Computed values

Task: estimate the PBE result for tetragonal BaTiO₃ (+2.4% biaxial strain parallel to (110)).
Answer: E_strained − E_unstrained 10.46 meV/atom and average in-plane stress (σ_xx + σ_yy)/2 (tensile > 0) 4.994 GPa